DFT results

[PET-OMAD-S (machine-learned potential)] Ge5Si3 (space group Amm2): frequency of the lowest Γ-point optical mode (negative values denote imaginary frequencies) = 61.44 1/cm
[HISS+SOC] PdCu (space group P4/mmm), constrained to the AuCu lattice: density of states N(E) averaged over approximately E_F ± 0.2 eV = 0.294 states/eV per atom, Fermi velocity averaged over the Fermi surface = 9.957 10⁵ m/s